With HSE06 ΔSCF on r²SCAN+rVV10 geometries, we obtain for a C atom (in C7H11HfO2; bonded to H, 2 C and Hf; one of 4 alike) of the adsorbed product of the step O-Hf(MeCp)2(OMe)* + H2O → O-Hf(MeCp)(OH)(OMe)* + MeCpH (earlier: Hf(MeCp)2Me(OMe) binds at O-H and loses Me as CH4) on SiO2(101) (α-cristobalite, single SiOH: 4.9 nm⁻²) (at a coverage of 0.61/nm²) (remark: not checked against measurements; the product may have lower forms) a core-level C 1s binding-energy shift (relative to C bonded to H, 2 C and Hf in gaseous Hf(MeCp)2Me(OMe), a mean over 4 such atoms) of 0.68 eV.
With r²SCAN ΔSCF on r²SCAN+rVV10 geometries, we obtain for a C atom (in C3H9Si; bonded to 3 H and Si; one of 3 alike) of reacted SiMe3(NHSiMe3) (split into C3H9Si (on O) and C3H10NSi (on Hf)) on clean m-HfO2(-111) (at a coverage of 0.76/nm²) (remark: not checked against measurements; other products may be lower) a core-level C 1s binding-energy shift (relative to C bonded to 3 H and Si in gaseous SiMe3(NHSiMe3)) of -0.06 eV.
With r²SCAN ΔSCF on r²SCAN+rVV10 geometries, we obtain for a C atom (bonded to 3 H and N; one of 2 alike) of intact adsorbed HNMe2 on bare (10-10) β-Si3N4 (at a coverage of 0.76/nm²) (remark: not checked against measurements; a bond of the surface opens) a C 1s core-level shift (CLS) vs. C bonded to 3 H and N in gas-phase HNMe2 of 1.35 eV, an initial-state part of the C 1s shift (relative to C bonded to 3 H and N in gaseous HNMe2) of 2.55 eV and a final-state (screening) part of the C 1s shift (relative to C bonded to 3 H and N in gaseous HNMe2) of -1.20 eV.
Calculations on a C atom (in a molecule with no bond to the surface; bonded to O and Ru; one of 3 alike) of intact adsorbed tricarbonyl(2,3-dimethylbutadiene)ruthenium on amorphous Al2O3 with 7.2 OH per nm² (coverage 0.90 per nm²) with PBEsol ΔSCF on r²SCAN+rVV10 geometries (remark: not checked against measurements; one small patch, and a learned potential made the glass; the surface is metastable, as it has a lower form) yield a core-level C 1s binding-energy shift (relative to C bonded to O and Ru in gaseous Ru(dmbd)(CO)3) of -0.24 eV.
With PBEsol ΔSCF on r²SCAN+rVV10 geometries, we obtain for a C atom (bonded to 3 H and C; one of 12 alike) of intact adsorbed Hf(OtBu)4 on pristine copper (111) substrate (at a coverage of 0.67/nm²) (remark: not checked against measurements; a charge-transfer final state, so the main line may lie higher) a core-level C 1s binding-energy shift (relative to C bonded to 3 H and C in gaseous Hf(OtBu)4, after adding the adsorbate-free surface's work function) of -0.45 eV.
Calculations on a C atom (bonded to O and 2 C, and to N of the surface) of intact adsorbed hexafluoroacetylacetone (enol) on bare GaN(10-10) (coverage 1.01 per nm²) with r²SCAN ΔSCF on r²SCAN+rVV10 geometries (remark: not checked against measurements; at best metastable, as a reacted form is lower) yield a C 1s core-level shift vs. gas-phase hexafluoroacetylacetone (reference C bonded to O and 2 C, 1.23, 1.43 and 1.54 Å from its non-H neighbours) of -1.63 eV, an initial-state part of the C 1s shift (relative to C bonded to O and 2 C in gaseous Hhfac, 1.23, 1.43 and 1.54 Å from its heavy neighbours) of 0.07 eV and a final-state (screening) part of the C 1s shift (relative to C bonded to O and 2 C in gaseous Hhfac, 1.23, 1.43 and 1.54 Å from its heavy neighbours) of -1.70 eV.
Calculations on a C atom (in C3H9Si; bonded to 3 H and Si; one of 3 alike) of reacted SiMe3Cl (split into C3H9Si (on O) and Cl (on Zr)) on hydroxylated monoclinic ZrO2(001), with 7.5 bridging OH per nm² (coverage 0.93 per nm²) with PBEsol ΔSCF on r²SCAN+rVV10 geometries (remark: not checked against measurements; other products may be lower) yield a C 1s binding energy shift relative to C bonded to 3 H and one Si in gas-phase SiMe3Cl of -1.42 eV.
Calculations on a C atom (bonded to 3 H and N; C-N 1.35 Å; one of 2 alike) of intact adsorbed ZrCp(NMe2)3 on p(2×2)-O/Ir(111) (0.25 ML, fcc hollow) (at a coverage of 0.98/nm²) with r²SCAN ΔSCF on r²SCAN+rVV10 geometries (remark: not checked against measurements) yield a C 1s XPS chemical shift vs. C bonded to 3 H and N in gas-phase CpZr[N(CH3)2]3 (adsorbate-free surface work function added) of -0.37 eV.
With PBEsol ΔSCF on r²SCAN+rVV10 geometries, we obtain for a C atom (in C9H17N2Zr; bonded to 3 H and N; one of 4 alike) of reacted ZrCp(NMe2)3 (split into C9H17N2Zr (on Al and N) and C2H6N (on Al)) on bare AlN(10-10) (coverage 0.59 per nm²) (remark: not checked against measurements; other products may be lower) a C 1s core-level shift (CLS) referenced to C with 3 H and one N as bonded neighbors in an isolated ZrCp(NMe2)3 molecule of -0.32 eV.